DFT results

According to r²SCAN+rVV10, cubic CuI(110) on a HfSe3(001) substrate has a work of separation W_sep of 0.134 J/m2, a shortest nearest-neighbor distance across the interface of 2.46 angstrom and an interface dipole potential step ΔV of 0.370 eV.
According to r²SCAN+rVV10, BaZrO3(110) on a TiCoSb(110) substrate has a work of separation W_sep of 2.30 J/m2, a shortest nearest-neighbor distance across the interface of 1.87 angstrom and an interface dipole potential step ΔV of -1.09 eV.
According to r²SCAN+rVV10, P42/mnm MgF2(110) on Fm-3m CaS(100), fit 2 has a work of separation W_sep of 0.503 J/m2, a shortest nearest-neighbor distance across the interface of 2.34 angstrom and an interface dipole potential step ΔV of 0.687 eV.
According to r²SCAN+rVV10, Nb5Se4(110) on a MgSe(100) substrate (remark: this method failed a lab check: work of separation) has a work of separation W_sep of 0.538 J/m2.
At the r²SCAN+rVV10 level, Fm-3m Au(111) on Pnma CaTiO3(100) (remark: this method failed a lab check: work of separation) shows a work of separation W_sep of 0.717 J/m2.
According to r²SCAN+rVV10, R-3m Bi(01-12) on P212121 As2O5(110) (remark: this method failed a lab check: work of separation) has a work of separation W_sep of 0.941 J/m2.
At the r²SCAN+rVV10 level, Im-3m Nb(110) on P4/mmm TiAl(101) shows a work of separation W_sep of 4.03 J/m2, a shortest nearest-neighbor distance across the interface of 2.55 angstrom and a work function difference (film minus the substrate) of 0.159 eV.
At the r²SCAN+rVV10 level, WC(10-11) on a MnAs(10-10) substrate shows a work of separation W_sep of 2.33 J/m2, a shortest nearest-neighbor distance across the interface of 2.19 angstrom and a work function difference (film minus the substrate) of -0.617 eV.
At the r²SCAN+rVV10 level, Fm-3m CsF(110) on P63/m Ba4Ta2O9(10-10) shows a work of separation W_sep of 0.755 J/m2, a shortest nearest-neighbor distance across the interface of 2.65 angstrom and an interface dipole potential step ΔV of -0.709 eV.
At the r²SCAN+rVV10 level, RbH(100) on a ZrOS(100) substrate shows a work of separation W_sep of 1.27 J/m2, a shortest nearest-neighbor distance across the interface of 1.99 angstrom and an interface dipole potential step ΔV of -1.70 eV.
According to r²SCAN+rVV10, InNbO4(010) on an InTaO4(010) substrate has a work of separation W_sep of 2.28 J/m2, a shortest nearest-neighbor distance across the interface of 2.22 angstrom and an interface dipole potential step ΔV of -0.0554 eV.
At the r²SCAN+rVV10 level, P-6m2 WC(10-10) on C2/m TaAs2(20-1), fit 2 shows a work of separation W_sep of 2.65 J/m2, a shortest nearest-neighbor distance across the interface of 1.92 angstrom and a work function difference (film minus the substrate) of 0.478 eV.
According to r²SCAN+rVV10, SnO2(100) covered by Pt(001) (remark: this method failed a lab check: a work of adhesion's change between two substrates) has a work of separation W_sep of 1.46 J/m2, an effective work of adhesion min(W_sep, 2γ_metal) of 1.46 J/m2 and a Young contact angle θY of 115 °.
According to r²SCAN+rVV10, BaF2(111) on a SrMg2As2(0001) substrate, fit 2 has a work of separation W_sep of 0.633 J/m2, a shortest nearest-neighbor distance across the interface of 1.90 angstrom and an interface dipole potential step ΔV of -1.27 eV.
At the r²SCAN+rVV10 level, Os(0001) on N-ended TaN(11−21) (ε-TaN structure) shows a work of separation W_sep of 3.12 J/m2, an effective work of adhesion min(W_sep, 2γ_metal) of 3.12 J/m2, a Young contact angle θY of 98.2 ° and an equilibrium interface separation deq of 1.36 angstrom.
According to r²SCAN+rVV10, Ru(0001) on a CrB4(001) substrate has a work of separation W_sep of 5.49 J/m2, a shortest nearest-neighbor distance across the interface of 2.18 angstrom and a work function difference (film minus the substrate) of 0.272 eV.
According to r²SCAN+rVV10, P63/mmc MgMoN2(0001) on P-3m1 SrMg2Bi2(0001) has a work of separation W_sep of 2.17 J/m2, a shortest nearest-neighbor distance across the interface of 2.01 angstrom and an interface dipole potential step ΔV of -0.363 eV.
At the r²SCAN+rVV10 level, P42/mnm SnO2(110) on F-43m CdTe(100), fit 2 shows a work of separation W_sep of 1.01 J/m2, a shortest nearest-neighbor distance across the interface of 2.21 angstrom and an interface dipole potential step ΔV of -0.263 eV.
According to r²SCAN+rVV10, Si(110) on a GaP(110) substrate has a work of separation W_sep of 2.81 J/m2, a shortest nearest-neighbor distance across the interface of 2.28 angstrom and an interface dipole potential step ΔV of 0.111 eV.
According to r²SCAN+rVV10, Y2Ti2O7(110) on a RbH(110) substrate has a work of separation W_sep of 0.767 J/m2, a shortest nearest-neighbor distance across the interface of 1.81 angstrom and an interface dipole potential step ΔV of 0.288 eV.
According to r²SCAN+rVV10, Cu2ZnGeSe4(001) on a zinc-blende BN(100) substrate has a work of separation W_sep of 0.654 J/m2, a shortest nearest-neighbor distance across the interface of 1.99 angstrom and an interface dipole potential step ΔV of -0.0912 eV.
According to r²SCAN+rVV10, NiSb2(010) on a B(01-12) substrate (remark: this method failed a lab check: work of separation) has a work of separation W_sep of 2.48 J/m2.
According to r²SCAN+rVV10, Bi4Se3(0001) on a tetragonal GeO2(100) substrate (remark: this method failed a lab check: work of separation) has a work of separation W_sep of 0.323 J/m2.
At the r²SCAN+rVV10 level, Pm-3m YB6(110) on P42/mnm GeO2(110) (remark: this method failed a lab check: work of separation) shows a work of separation W_sep of 1.87 J/m2.
According to r²SCAN+rVV10, Ta(111) on a HfTe2(0001) substrate has a work of separation W_sep of 1.55 J/m2, a shortest nearest-neighbor distance across the interface of 2.68 angstrom and a work function difference (film minus the substrate) of -1.03 eV.
According to r²SCAN+rVV10, Ti3AlN(110) on a SnO2(100) substrate (remark: this method failed a lab check: work of separation) has a work of separation W_sep of 4.85 J/m2.
At the r²SCAN+rVV10 level, ScF3(110) on a Ba3V2O8(01-12) substrate shows a work of separation W_sep of 1.55 J/m2, a shortest nearest-neighbor distance across the interface of 1.98 angstrom and an interface dipole potential step ΔV of 2.34 eV.
According to r²SCAN+rVV10, NbCoTe2 (2L) (remark: this method failed a lab check: work of separation) has an ideal work of separation of 0.370 J/m2.
At the r²SCAN+rVV10 level, Fm-3m Au(110) on I4/mcm W5Si3(110) shows a work of separation W_sep of 3.18 J/m2, a shortest nearest-neighbor distance across the interface of 2.48 angstrom and a work function difference (film minus the substrate) of 0.374 eV.
According to r²SCAN+rVV10, TiSb2(110) on a Ti5Si4(001) substrate has a work of separation W_sep of 2.62 J/m2, a shortest nearest-neighbor distance across the interface of 2.50 angstrom and a work function difference (film minus the substrate) of 1.04 eV.
According to r²SCAN+rVV10, TiO2-terminated SrTiO3(001) covered by Cr(110) (remark: this method failed a lab check: a work of adhesion's change between two substrates) has a work of separation W_sep of 1.91 J/m2, an effective work of adhesion min(W_sep, 2γ_metal) of 1.91 J/m2 and a Young contact angle θY of 113 °.
At the r²SCAN+rVV10 level, Si(110) on a ZnSb(100) substrate shows a work of separation W_sep of 1.56 J/m2, a shortest nearest-neighbor distance across the interface of 2.34 angstrom and an interface dipole potential step ΔV of 0.535 eV.